DFT results

Calculations on a V_Pt^× center in antifluorite potassium hexachloroplatinate(IV) (36-atom cell) with PBEsol yield a net spin moment of the cell of 3.997 μB and a largest spin moment on one atom of 0.420 μB.
Calculations on a P_O center (site 1 of 2) in YSi2NbO8 (space group I-4, no. 82) (1 in 16) with PBEsol yield a net spin moment of the cell of 1 μB and a largest spin moment on one atom of 0.562 μB.